## SnPbSSe [Pm], SL with (m, n) = (2, 2)
DFT (LDA) results
calculated band gap: 0.15 eV

## BiSbSe3, sheet, two monolayers stacked with a 180° twist, selenium above antimony
PET-OMat-S+D3(BJ) (machine-learned potential) results
bilayer binding energy: 0.341 J/m2

## SnSeTe, sheet, bilayer, parallel stacking, Te over Se
DFT-PBE results
DOS near EF (about ±0.2 eV): 0.382 states/eV per atom

## InS (indium sulfide), sheet
HSE06@PBE results
valence band maximum below the vacuum level: 6.92 eV

## KLaHfTiO6 [Pmm2], 2 + 2 superlattice
DFT-PBEsol results
remark: doubtful
mh* (harmonic average over directions): 1.786 m_e

## InAl2As2P [P3m1]
DFT-PBEsol results
E_form: -0.37 eV per atom

## ordered GaTe0.5Se0.5, sheet, untwisted bilayer, Te facing a hollow of the other layer
HSE06@PBE results
remark: doubtful
EA: 4.19 eV

## VTe2 (vanadium telluride), sheet, 180°-twisted bilayer, Te-on-Te stacking
rev-vdW-DF2 results
net spin moment: 0.32 μB/atom

## ordered Zr0.5Ti0.5Ge [Pmma]
DFT-PBE results
remark: doubtful: it includes the strain energy of another functional's geometry
E_form: -0.51 eV per atom

## K4Cl2IBr [P2/m], 3 + 3 superlattice
DFT-PBE results
E_form: -1.85 eV per atom

## Ag2InSn [P2/m], 3 + 3 superlattice
DFT-PBEsol results
mean In–neighbor distance (12 nearest neighbors): 3.077 angstrom
mean Sn–neighbor distance (12 nearest neighbors): 3.102 angstrom

## EuIn2Si2 (europium indium silicide) [P4mm]
DFT-PBE results
net spin moment: 1.37 μB/atom

## Li2NaSi [I4/mmm]
DFT-r2SCAN results
DOS near EF (about ±0.4 eV): 0.441 states/eV per atom

## Bi2Se3, sheet, two layers, parallel, Se over Se
DFT-HSE06 results
calculated Eg^dir: 1.277 eV

## AuCuSn2 [Pmma]
DFT-PBE results
average volume per atom: 21.7 Å³ per atom

## Ta2Nb2Si3Ge [Pm]
DFT-PBEsol results
E_form: -0.35 eV per atom